[rev-vdW-DF2//r²SCAN+rVV10] α-cristobalite SiO2(101) slab with a surface concentration of 4.9 F atoms per nm², ligand transfer F* + Htfac → tfac* + HF (tfac = trifluoroacetylacetonate), which hands tfac to a top Si atom (originally bonded to 3 O and 1 F), 1.63 nm² cell (remark: not checked against measurements): adsorption energy before reaction (negative if bound) = -0.45 eV, energy of the adsorbed products relative to the separated reactants, before desorption = 0.84 eV, energy of the separated products relative to the separated reactants, in the most stable surface configuration found = 0.67 eV
[RPBE-D3//r²SCAN+rVV10] F2 adsorbed on aminated monoclinic HfO2(001), with 3.8 bridging NH2 and 3.8 bridging OH per nm², coverage 0.95 per nm², reacted: split into F (on N) and F (on Hf), 1 F-F bond opened (remark: not checked against measurements; the surface is metastable, as it has a lower form; other products may be lower): reactive adsorption energy from the gas (negative if exothermic) = -4.10 eV
[r²SCAN+rVV10 on r²SCAN geometries] H-capped Si(110) (one H per top Si) after extra H uptake of 9.6 per nm², recoil ejection of H from the surface, kick along the outward normal to the H atom, which has 1 H-Si bond to the surface and is outermost, 1.25 nm² cell at 0 K (remark: the same calculation in r2SCAN missed its lab check on differences between elements' cohesive energies): energy cost of removing a neutral hydrogen atom with all atomic positions fixed = 3.73 eV